First-principles data

PBEsol gives MnRe2FeB4 (Pm) an enthalpy of mixing ΔH$_{mix}$ from the Pm end members Mn$_{3}$FeB$_{4}$ and Re$_{3}$FeB$_{4}$ of -10.76 meV per atom, a Poisson's ratio (Voigt–Reuss–Hill average) of 0.306, an aggregate compressional wave velocity V$_{P}$ of 6.551 km s⁻¹, an aggregate shear-wave velocity V$_{S}$ of 3.464 km s⁻¹ and an elastic-constant Debye temperature T$_{D}$ of 555.4 K.